Computed values

HSE06 hybrid DFT predicts that Mg₅HgO₆ in C2/m has a mean atomic volume of 10.2 A^3/atom.

PET-OMAD-S (machine-learned potential) gives Hg₇S₅Se₂ in R3m a formation energy per atom of -0.19 eV per atom.

HSE06@PBE predicts that CaZn₂P₂ in P-3m1 has a calculated Eg of 1.58 eV.

DFT (PBEsol) gives K₂Li₂TiSe₄ in C222 (with the lattice vectors of K₂Li₂TiTe₄) a minimum optical phonon frequency ω_min at the Γ point (imaginary modes negative) of -25.86 1/cm, an average ε∞ of 3.800 and a polarization-averaged long-wavelength refractive index of 1.949.